Crystal, Space group, Theory, Remark, Isotropic aggregate VS [km s⁻¹], Debye temperature from elastic constants [K]
Be2 Cd2 S1 Se3, Cm, DFT-PBEsol, -, 2.392, 288.7
AgAlSiTeSe3, P1, PET-OMAD-S (machine-learned potential), -, 1.985, 224.2
MgHg3S2SeTe, Cm, MACE-MPA-0 (machine-learned potential), -, 1.438, 155.7
Cr1 Ta1 W2, Imm2, DFT-PBEsol, -, 2.702, 364.2
Y2Fe2BC, Imma, PET-OMat-S (machine-learned potential), -, 3.318, 436.8
Ag1 Au1 Cd2 Ga2 Te6, P1, DFT-PBEsol, doubtful: it relaxed to a cell whose proportions differ from the given one's by over 8%, 1.605, 170.6
KNaTiWN4, I-4, DFT-PBEsol, -, 2.569, 338.7
titanium orthosilicate, Pnc2, DFT-PBEsol, -, 5.195, 835.3